Computed values

## amorphous SiO2 with 4.1 OH per nm², reaction O-H* + AlMe2(OiPr) → O-AlMe2* + iPrOH (AlMe2(OiPr) = isopropoxodimethylaluminium) at a full inhibitor layer of acetic acid (bound by AcOH + OH* → C2H3O2* + H2O; 3.4 per nm²), 1.45 nm² cell
optB88-vdW//r2SCAN+rVV10 results
remark: not checked against measurements; one patch of a glass that a learned potential made; the slab has a lower form
transition-state energy relative to the separated reactants: -0.65 eV
activation barrier from the adsorbed state: 0.88 eV
reaction energy to the adsorbed products, relative to the separated reactants: -1.27 eV
overall reaction energy, separated reactants to separated products: -0.73 eV

## bare W(110) surface, reaction Mo(NtBu)2(NMe2)2 → Mo(NtBu)2(NMe2)* + NMe2* (Mo(NtBu)2(NMe2)2 = bis(tert-butylimido)bis(dimethylamido)molybdenum) at a full inhibitor layer of acetylacetone (enol) (bound by Hacac → C5H7O2* + ½ H2; 2.7 per nm²), 1.48 nm² cell
rev-vdW-DF2//r2SCAN+rVV10 results
remark: not checked against measurements; from a constrained structure, not a true saddle
transition-state energy relative to the separated reactants: 3.62 eV
activation barrier from the adsorbed state: 4.35 eV
change in transition-state energy on inhibition, inhibited minus uninhibited, most favourable site on each surface: 8.37 eV

## amorphous Si3N4 with 4.3 NH2 and 4.3 NH per nm², reaction [C4H10N]H* + Ru(EtCp)2 → [C4H10N]Ru(EtCp)* + EtCpH (Ru(EtCp)2 = bis(ethylcyclopentadienyl)ruthenium) at a full inhibitor layer of butylamine (bound by BuNH2 → C4H11N*; 1.7 per nm²), less one molecule per cell,, 1.16 nm² cell
HSE06-D3(BJ)//r2SCAN+rVV10 results
remark: not checked against measurements; from a constrained structure, not a true saddle; its edge-sharing tetrahedra may be unusually reactive; one patch of a glass that a learned potential made; the slab has a lower form
transition-state energy relative to the separated reactants: 3.95 eV
activation barrier from the adsorbed state: 5.08 eV

## non-crystalline MgSiO3, reaction Si-O + NH3 → Si-NH2 + H-O of one molecule with one Si-O bond, at one 1.62 Å bond picked as typical, with the attacked Si bonded to 4 O, and the leaving O to 1 Si and 3 Mg at angles of 80°, 128° and 139° to the bond
PBE0-D3(BJ) on r2SCAN+rVV10 geometries results
remark: barely checked against measurements; a learned potential made the glass; other bonds change too; probably about 0.2 eV too low, to judge by coupled cluster on molecules; the search is unsure in glasses with a metal; the highest of 3 saddles; counted from a lower form of the glass
energy of the activated complex relative to the free gas and the bare glass: 2.49 eV

## bare Cu(111) surface, reaction [C5H9O2]* + Hf(NMe2)4 → NMe2* + [C5H9O2]Hf(NMe2)3* (Hf(NMe2)4 = tetrakis(dimethylamido)hafnium) at a full inhibitor layer of pivalic acid (bound by tBuCOOH → C5H9O2* + ½ H2; 3.4 per nm²), less one molecule per cell,, 1.48 nm² cell
optB88-vdW//r2SCAN+rVV10 results
remark: not checked against measurements; an unconfirmed saddle
transition-state energy relative to the separated reactants: -0.06 eV
activation barrier from the adsorbed state: 1.27 eV

## bare Ru(0001) surface, reaction Hf(OtBu)4 → C16H35HfO4* + H* (by C-H scission; Hf(OtBu)4 = tetrakis(tert-butoxo)hafnium) at a full inhibitor layer of acetic acid (bound by AcOH → C2H3O2* + ½ H2; 7.6 per nm²), 1.57 nm² cell
rev-vdW-DF2//r2SCAN+rVV10 results
remark: not checked against measurements; from a constrained structure, not a true saddle; the inhibitors move aside, over an unknown barrier
transition-state energy relative to the separated reactants: 4.37 eV
activation barrier from the adsorbed state: 5.00 eV
change in transition-state energy on inhibition, inhibited minus uninhibited, most favourable site on each surface: 5.92 eV

## non-crystalline Al2O3, reaction Al-O + H2S → Al-SH + H-O of one molecule with one Al-O bond, at one 1.75 Å bond picked as typical, with the attacked Al bonded to 4 O, and the leaving O to 3 Al at angles of 123° and 132° to the bond
rev-vdW-DF2 on r2SCAN+rVV10 geometries results
remark: barely checked against measurements; a learned potential made the glass; other bonds change too; probably about 0.2 eV too low, to judge by coupled cluster on molecules; the search is unsure in glasses with a metal; the attacked bond doesn't fully break
energy of the activated complex relative to the free gas and the bare glass: 4.32 eV

## bare Mo(110), reaction Mo(PhEt)2 → C16H19Mo* + H* (by C-H scission; Mo(PhEt)2 = bis(ethylbenzene)molybdenum) at a full inhibitor layer of aniline (bound by aniline → C6H6N* + ½ H2; 2.6 per nm²), less one molecule per cell,, 1.54 nm² cell
rev-vdW-DF2//r2SCAN+rVV10 results
remark: not checked against measurements; a spectator ligand has slipped on or left its metal; a structure isn't fully relaxed
transition-state energy relative to the separated reactants: -1.15 eV
change in transition-state energy on inhibition, inhibited minus uninhibited, most favourable site on each surface: 1.93 eV
reaction energy to the adsorbed products, relative to the separated reactants: -2.20 eV